First-principles data

ScZrTiTaO8 (I-4, no. 82) | SevenNet-l3i5+D3(BJ) (machine-learned potential) | heat of formation -3.16 eV/atom
ordered In0.5Al0.5N (R3m, no. 160), neutral vacant aluminum site, supercell of 28 atoms | r²SCAN | M_tot per cell 3 μB | maximum spin magnetic moment on a single atom 0.480 μB
MgO (Fm-3m), (001) surface, 8.5 Å film | r²SCAN (remark: doubtful: it includes the strain energy of another functional's geometry) | γ_surf 1.17 J/m²; vs lab value: surface energy = 1.2 J/m² (rock-salt, (001) face)
MnP-type ZrTe (100) (Pnma, no. 62), 14.8 Å thick film | MACE-MPA-0 (machine-learned potential) | γ_surf 1.10 J/m²
ScTaB2 (Pmn21), (100) surface, 6.3 Å film | GGA-PBE | WF 3.23 eV
Ge3C5 (P-43m, no. 215) | rSCAN | effective mass of electrons 0.32 m₀
HfGeTiSiO8 (I-4m2) | PBE0 | theoretical VBM–CBM gap 3.46 eV
Co3NiSi8 (Pm-3m, no. 221), neutral nickel antisite on the silicon site, relative to the pure elements, supercell of 24 atoms | MACE-MPA-0 (machine-learned potential) | formation energy E_f 0.61 eV
Ga6PN5 (P31m, no. 157) | GGA-PBE | hardness (Vickers, empirical estimate) 13.29 GPa | longitudinal sound speed in the polycrystalline material 6.919 km/s | polycrystalline transverse sound velocity 3.994 km/s | Debye temperature ΘD from the average sound velocity 561.1 K
rock salt NaF (001), 6.8 Å thick film | r2SCAN+D3(BJ) | electron affinity χ 0.54 eV
Ba4SrCdO6 (Pmmm) | GGA-PBEsol (remark: doubtful: the cell and its end members may not have kept one structure) | formation energy referenced to the Pmmm phases of Sr5CdO6 and Ba5CdO6 1.976 meV per atom
AgCuAu2Sn2 (Immm, no. 71) | GGA-PBE | average volume per atom 19.8 Å³/atom